r²SCAN gives 9R-barium ruthenium trioxide [R-3m, rhombohedral] a percent change in lattice parameter a per 1% change in volume of 0.36 and a Δc/c0 in percent at a ΔV/V0 of 1% of 0.27.

r²SCAN predicts that gamma′-tetracobalt nitride has a B0 of 229 GPa.